Simulation summary

Fe2/H-Si(111), with one H on every top Si atom (putative global minimum, including any reaction with the surface) was studied in HSE06+D3(BJ)//r2SCAN+rVV10 (remark: the same calculation in r2SCAN+rVV10 missed its lab check; an atom lies within the surface; the lowest form lies wholly beneath the top layer; it reacts with the surface, and a lower structure may well be missing), where its binding energy per atom against isolated adatoms (positive if bound) equals 0.09 eV and its binding energy per atom against free atoms (positive if bound) equals 2.18 eV.